At the HSE06-D3(BJ)//r2SCAN+rVV10 with a CCSD(T) cluster correction level, the etch step (*O)SiF3 + Cl2(g) → *OCl + SiClF3(g) (Cl2 breaking the last Si-O back bond; once the site has reacted with 2 HF) on α-cristobalite SiO2(101) at 4.9 NH2/nm² (1.63 nm² slab model) (remark: not checked against measurements; the surface is metastable, as it has a lower form) shows an adsorption energy before reaction (negative if bound) of -0.45 eV, a reaction energy (from the separated reactants to the separated products) of 1.63 eV, a reaction energy (from the separated reactants to the adsorbed products, before desorption) of 1.32 eV and a desorption energy of the gaseous product of 0.31 eV.